Simulation summary

DFT-PBEsol run on 15R-ZnS in R3m finished: E − E(P63mc, form 1) = 0.31 meV/atom
DFT-PBEsol run on wurtzite SiC, started as wurtzite finished: E − E(P63mc, form 1) = 3.11 meV/atom